| Formula | Symmetry | Case | Theory | Remark | Result |
|---|---|---|---|---|---|
| Co4AlIn2Ge | Pmmm | +4.5% biaxial strain in the (001) plane | r2SCAN | - | density of states within about 0.2 eV of the Fermi level 0.498 states/eV per atom; spin polarisation near the Fermi level -16.16 %; largest spin moment on one atom 1.026 μB; energy relative to the unstrained cell 40.21 meV/atom; mean in-plane stress, positive in tension 9.512 GPa |
| RhIr3Fe2Ta2 | Fmmm, No. 69 | - | HSE06 | - | density of states within about 0.2 eV of the Fermi level 0.210 states/eV per atom; spin polarisation near the Fermi level -51.60 %; largest spin moment on one atom 3.227 μB |
| AlZnCuSc | F-43m, No. 216 | - | BEEF-vdW | - | density of states within about 0.2 eV of the Fermi level 0.292 states/eV per atom; mean Fermi velocity 7.930 10⁵ m/s; Drude plasma energy (mean over directions) 5.667 eV; resistivity times mean free path, ρλ (mean over directions) 12.06 10⁻¹⁶ Ω m² |
| TiNbTa4C3 | P3m1, No. 156 | - | r2SCAN+SOC | doubtful: the k-mesh, or the interpolation on it, may be too coarse | density of states within about 0.2 eV of the Fermi level 0.409 states/eV per atom |